First-principles data

Compound, Case, Functional, Remark, Result
the gas-phase dissociative ionization e⁻ + CF3CF=CH2 → CF3CCH2⁺ + F + 2 e⁻, "parent molecule: 2,3,3,3-tetrafluoropropene", ωB97M-V//ωB97X-D3(BJ), -, "Eth (thermochemical, 0 K) 14.43 eV"
face-centered cubic Co, chromium on a lattice site, DFT-PBEsol, -, local magnetic moment on the solute atom -1.8 μ_B; change in total magnetic moment due to the defect -6.5 μ_B
gaseous CrOCl3, name: trichlorooxochromium, binary-encounter-Bethe (BEB) theory on Hartree-Fock orbitals with an ωB97M-V threshold, not checked against measurements; its ionization threshold is unsure; Hartree-Fock's electronic state may differ from DFT's, maximum total electron-impact ionization cross section 12.4 Å²; electron impact energy at maximum σ_ion 79 eV
gas-phase dissociative ionization e⁻ + InH2(OEt) → InH(OEt) + H⁺ + 2 e⁻, -, PBE0-D3(BJ)//ωB97X-D3(BJ), not checked against measurements, "Eth (thermochemical, 0 K) 16.44 eV"
"HfO₂(1̄11) (monoclinic, hydroxylated, terminal OH 2.3/nm², bridging OH 2.3/nm²)", "band of the antisymmetric C-F stretch of CF bonded to C and two F (mixed with the skeletal bend at C bonded to C and three F; the lower in wavenumber of 2 such; one mode per cell) at the reacting site after the step OH* + CF3COOH → O2CCF3* + H2O, 1.3 nm² cell", rev-vdW-DF2, such values missed their lab check in r2SCAN+rVV10; the product may have lower forms, wave number (harmonic) 1078 cm⁻¹
the aqueous cleavage of the Si-N bond of Si(OH)3-NHSi(OH)3 (a cluster model of silicon nitride) by water, "3 further explicit waters, in pure water, associative path", B3LYP-D4/C-PCM, this method missed its lab check; ωB97M-V's Si-N barriers are far below those from measured etch rates, free energy rise between the two structures that determine the ωB97M-V barrier (25 °C) 72.0 kJ mol⁻¹
cleavage of the Al–O bond of the aluminum silicate cluster model Al(OH)₂(H₂O)-OSi(OH)₃ by H₂PO₄⁻ in water, "3 further explicit waters, etchant at 1 mol/L, a path on which the metal first binds the new group", r2SCAN-D4/SMD//B3LYP-D4, "this method missed its lab check; the metal has fewer neighbors than in many solids, so may react far more easily than its film; the metal may hold too few waters; ωB97M-V's barriers on metals are below measured ones; forms with a further bridge, which can be much lower, were left out", ΔG‡ at 25 °C (maximum rise in G from the reactants or any prior minimum) 44.0 kJ mol⁻¹; common logarithm of the transition-state theory (TST) rate per bond per second in 1 molar etchant at 25 °C 5.1
bare Si(100) p(2×2) surface with tilted dimers, "O atom (bonded to H and C, and to Si of the surface) of intact adsorbed EtOH, coverage 0.85 per nm²", r2SCAN+rVV10, -, length of the O–H bond 0.97 Å; length of the O–C bond 1.48 Å; distance from adsorbate O to the bonded surface Si atom 1.89 Å; perpendicular height above the outermost heavy atom of the adsorbate-free substrate 1.3 Å